{"compound": "clean NiSi(010) (Pnma setting, b the shortest axis)", "system": "surface Ni atom (bonded to 4 Si, and to O of the adsorbate; 0.1 Å above the adsorbate-free surface's top heavy atom) beside intact adsorbed RuO4, coverage = 0.89/nm2", "method": "PBEsol ΔSCF on r2SCAN+rVV10 geometries", "remark": "its lab check passed, but had no case like this; the thin slab distorts; the surface is metastable, as it has a lower form; partly dissociated, with a bond stretched by over 18%; at best metastable, as a reacted form is lower", "binding energy offset of the nickel 2p3/2 photoemission peak from the substrate's own peak [eV]": -0.39}